According to RPBE, an isolated W adatom at the B-type step (triangular microfacet) on Cu(111) (remark: the same calculation in r2SCAN+rVV10 missed its lab check on barriers; the adatom is metastable, as it's lower once it enters or rearranges the surface; functionals disagree on its spin) has an upper-terrace diffusion barrier (hopping) of 0.029 eV, a migration barrier along the step bottom, by hopping of 0.275 eV, a hopping barrier for interlayer transport down the step, measured from the upper-edge site of 0.682 eV, an excess energy of the hop-down transition state over the terrace-hop transition state of 0.601 eV, an interlayer diffusion barrier by the exchange (push-out) mechanism, from the upper step edge of 0.001 eV and an ES barrier for descent by exchange, E_saddle(step) − E_saddle(terrace) of -0.080 eV.